We ran DFT-HSE06 on Ca3Zn3BiSb2H3 (R3) (remark: doubtful: it includes the strain energy of another functional's geometry) and found that its mixing energy relative to CaZnSbH and CaZnBiH in the P3m1 structure is 0.688 meV atom⁻¹.